Calculated properties

Compound	Symmetry	Case	Method	Adsorption energy of COOH in the RPA [eV]	Adsorption energy of HCOO in the RPA [eV]	Adsorption energy of COOH less that of HCOO in the RPA [eV]
Ag₂GaTe₃	Imm2	(100) facet, sites: 1	RPA, on RPBE's structures	0.00	-0.27	0.27
CoTeSe	Pca2₁	(010) facet, sites: 1	RPA, on RPBE's structures	-0.04	-0.16	0.12